Calculated properties

Task: estimate the r²SCAN with hybrid band edges result for amorphous TiZrO4 on 4H-SiC (remark: a learned potential made the glass).
Answer: valence band offset (hole barrier) 2.06 eV

Task: estimate the r²SCAN with HSE06 band edges result for an AlPt gate on amorphous Al<sub>2</sub>O<sub>3</sub> (remark: a learned potential made the glass; doubtful).
Answer: hole Schottky barrier 4.08 eV

Task: estimate the r²SCAN with hybrid band edges result for amorphous Al<sub>0.7</sub>Si<sub>0.3</sub>O<sub>0.66</sub>N<sub>0.66</sub> on 4H-SiC (remark: a learned potential made the glass).
Answer: valence band offset (hole barrier) 1.27 eV

Task: estimate the r²SCAN with HSE06 band edges result for a Sr gate on amorphous ZrO<sub>2</sub> (remark: a learned potential made the glass; doubtful).
Answer: hole Schottky barrier 4.35 eV

Task: estimate the r²SCAN with hybrid band edges result for amorphous Al<sub>0.5</sub>P<sub>0.5</sub>O<sub>1.22</sub>N<sub>0.52</sub> on 4H-SiC (remark: a learned potential made the glass).
Answer: valence band offset (hole barrier) 1.72 eV

Task: estimate the r²SCAN with HSE06 band edges result for a Sb<sub>3</sub>Ta gate on amorphous ZrO<sub>2</sub> (remark: a learned potential made the glass; doubtful).
Answer: hole Schottky barrier 3.37 eV

Q: What does r²SCAN with HSE06 band edges give for Y3Pt on amorphous HfO2 (remark: a learned potential made the glass; doubtful)?
A: The hole Schottky barrier is 4.59 eV.

Task: estimate the r²SCAN with hybrid band edges result for amorphous AlTaO<sub>4</sub> on GaN (remark: a learned potential made the glass).
Answer: valence band offset (hole barrier) 1.26 eV

Q: What does r²SCAN with HSE06 band edges give for an Au gate on amorphous ZrO<sub>2</sub> (remark: a learned potential made the glass; doubtful)?
A: The hole Schottky barrier is 3.01 eV.

Task: estimate the r²SCAN with hybrid band edges result for amorphous SrZrO<sub>3</sub> on 4H-SiC (remark: a learned potential made the glass).
Answer: valence band offset (hole barrier) 2.76 eV

Q: What does r²SCAN with hybrid band edges give for amorphous Al0.6Si0.4O1.7 on GaN (remark: a learned potential made the glass)?
A: The valence band offset (hole barrier) is 1.61 eV.

Task: estimate the r²SCAN with HSE06 band edges result for a BaY gate on amorphous HfO<sub>2</sub> (remark: a learned potential made the glass; doubtful).
Answer: hole Schottky barrier 4.59 eV

Task: estimate the r²SCAN with hybrid band edges result for amorphous Si2Y2O7 on 4H-SiC (remark: a learned potential made the glass).
Answer: valence band offset (hole barrier) 2.73 eV

Q: What does r²SCAN with HSE06 band edges give for an Ir<sub>3</sub>Zr gate on amorphous Al<sub>2</sub>O<sub>3</sub> (remark: a learned potential made the glass; doubtful)?
A: The hole Schottky barrier is 4.02 eV.

Task: estimate the r²SCAN with hybrid band edges result for amorphous Hf<sub>0.9</sub>Al<sub>0.1</sub>O<sub>1.95</sub> on GaN (remark: a learned potential made the glass).
Answer: valence band offset (hole barrier) 1.05 eV

Q: What does r²SCAN with HSE06 band edges give for a Be<sub>3</sub>Hf gate on amorphous ZrO<sub>2</sub> (remark: a learned potential made the glass; doubtful)?
A: The hole Schottky barrier is 4.24 eV.

Q: What does r²SCAN with HSE06 band edges give for an Au<sub>3</sub>Ba gate on amorphous SiO<sub>2</sub> (remark: a learned potential made the glass; doubtful)?
A: The hole Schottky barrier is 6.21 eV.

Task: estimate the r²SCAN with HSE06 band edges result for an AlLa gate on amorphous HfSiO<sub>4</sub> (remark: a learned potential made the glass; doubtful).
Answer: hole Schottky barrier 5.13 eV

Q: What does r²SCAN with hybrid band edges give for amorphous Ge<sub>0.4</sub>Si<sub>0.6</sub>O<sub>2</sub> on GaN (remark: a learned potential made the glass)?
A: The valence band offset (hole barrier) is 2.89 eV.

Task: estimate the r²SCAN+rVV10 with HSE06 band edges result for the monolayer Bi<sub>2</sub>Te<sub>3</sub>/Ti(11-20) interface (remark: the sheet didn't stay whole; this method failed a lab check: a barrier's change between two contacts, against spectra).
Answer: hole Schottky barrier 1.25 eV

Task: estimate the r²SCAN with hybrid band edges result for amorphous Mg0.6Al0.4O1.2 on 4H-SiC (remark: a learned potential made the glass).
Answer: valence band offset (hole barrier) 2.84 eV

Task: estimate the r²SCAN with HSE06 band edges result for an IrMn gate on amorphous SiO<sub>2</sub> (remark: a learned potential made the glass; doubtful).
Answer: hole Schottky barrier 4.59 eV

Task: estimate the r²SCAN with hybrid band edges result for amorphous Si<sub>0.8</sub>Al<sub>0.2</sub>O<sub>0.76</sub>N<sub>0.76</sub> on 4H-SiC (remark: a learned potential made the glass).
Answer: valence band offset (hole barrier) 1.04 eV